Calculated properties

When ZnCu2I4 [I-42m] is calculated with r2SCAN+rVV10, the mean refractive index change per unit pressure is 29.56 10⁻³ per GPa, the stress-optical constant C_max is 48.8 per TPa, the largest longitudinal-mode acousto-optic figure of merit is 51.10 10⁻¹⁵ s³/kg and the maximum n⁷p²/(ρv) for Brillouin scattering is 796.3 10⁻⁹ m² s/kg. We ran r2SCAN+rVV10 on Rb2SnCl2F2 [Pnma] and found that its mean refractive index change per unit pressure is 33.96 10⁻³ per GPa, its stress-optical constant C_max is 36.4 per TPa, its largest longitudinal-mode acousto-optic figure of merit is 43.97 10⁻¹⁵ s³/kg and its maximum n⁷p²/(ρv) for Brillouin scattering is 331.9 10⁻⁹ m² s/kg. When Li3SbSe3 [Pna21] is calculated with r2SCAN+rVV10, the mean refractive index change per unit pressure is 57.18 10⁻³ per GPa, the stress-optical constant C_max is 50.46 per TPa, the largest longitudinal-mode acousto-optic figure of merit is 212.54 10⁻¹⁵ s³/kg and the maximum n⁷p²/(ρv) for Brillouin scattering is 1241 10⁻⁹ m² s/kg. When NbTlO2F2 [Pc] is calculated with r2SCAN+rVV10, the mean refractive index change per unit pressure is 20.11 10⁻³ per GPa, the stress-optical constant C_max is 138.1 per TPa, the largest longitudinal-mode acousto-optic figure of merit is 125.48 10⁻¹⁵ s³/kg and the maximum n⁷p²/(ρv) for Brillouin scattering is 1077.8 10⁻⁹ m² s/kg. When Cs4SeCl2 [Cmmm] is calculated with DFT (r2SCAN), the mean refractive index change per unit pressure is 114.47 10⁻³ per GPa, the stress-optical constant C_max is 41.98 per TPa, the largest longitudinal-mode acousto-optic figure of merit is 193.10 10⁻¹⁵ s³/kg and the maximum n⁷p²/(ρv) for Brillouin scattering is 838.6 10⁻⁹ m² s/kg. When tetragonal zircon BiVO4 [I41/amd] is calculated with DFT (r2SCAN), the mean refractive index change per unit pressure is 5.32 10⁻³ per GPa, the stress-optical constant C_max is 36.7 per TPa, the largest longitudinal-mode acousto-optic figure of merit is 9.47 10⁻¹⁵ s³/kg and the maximum n⁷p²/(ρv) for Brillouin scattering is 453 10⁻⁹ m² s/kg. When PaErBa2O6 [C2/m] is calculated with r2SCAN+rVV10, the mean refractive index change per unit pressure is 1.99 10⁻³ per GPa, the stress-optical constant C_max is 11.4 per TPa, the largest longitudinal-mode acousto-optic figure of merit is 1.15 10⁻¹⁵ s³/kg and the maximum n⁷p²/(ρv) for Brillouin scattering is 102.2 10⁻⁹ m² s/kg. We ran r2SCAN+rVV10 on CuCsTeS3 [P213] and found that its mean refractive index change per unit pressure is 91.04 10⁻³ per GPa, its stress-optical constant C_max is 64.2 per TPa, its largest longitudinal-mode acousto-optic figure of merit is 224.58 10⁻¹⁵ s³/kg and its maximum n⁷p²/(ρv) for Brillouin scattering is 2867.9 10⁻⁹ m² s/kg. When scheelite-type VYO4 is calculated with r2SCAN+rVV10, the mean refractive index change per unit pressure is 3.09 10⁻³ per GPa, the stress-optical constant C_max is 2.90 per TPa, the largest longitudinal-mode acousto-optic figure of merit is 1.14 10⁻¹⁵ s³/kg and the maximum n⁷p²/(ρv) for Brillouin scattering is 109 10⁻⁹ m² s/kg. When MgBaTe2O7 [Ama2] is calculated with r2SCAN+rVV10, the mean refractive index change per unit pressure is 5.68 10⁻³ per GPa, the stress-optical constant C_max is 3.15 per TPa, the largest longitudinal-mode acousto-optic figure of merit is 4.32 10⁻¹⁵ s³/kg and the maximum n⁷p²/(ρv) for Brillouin scattering is 141 10⁻⁹ m² s/kg. We ran DFT (r2SCAN) on Y2O(TeO3)2 [P42/ncm] and found that its mean refractive index change per unit pressure is 4.94 10⁻³ per GPa, its stress-optical constant C_max is 4.67 per TPa, its largest longitudinal-mode acousto-optic figure of merit is 2.42 10⁻¹⁵ s³/kg and its maximum n⁷p²/(ρv) for Brillouin scattering is 139.7 10⁻⁹ m² s/kg. When V2PbBaO7 [P21] is calculated with r2SCAN+rVV10, the mean refractive index change per unit pressure is 14.85 10⁻³ per GPa, the stress-optical constant C_max is 11.2 per TPa, the largest longitudinal-mode acousto-optic figure of merit is 15.07 10⁻¹⁵ s³/kg and the maximum n⁷p²/(ρv) for Brillouin scattering is 418 10⁻⁹ m² s/kg. When GaCsTe2 [C2/c] is calculated with r2SCAN+rVV10, the mean refractive index change per unit pressure is 113.38 10⁻³ per GPa, the stress-optical constant C_max is 80.18 per TPa, the largest longitudinal-mode acousto-optic figure of merit is 552.40 10⁻¹⁵ s³/kg and the maximum n⁷p²/(ρv) for Brillouin scattering is 3005.9 10⁻⁹ m² s/kg.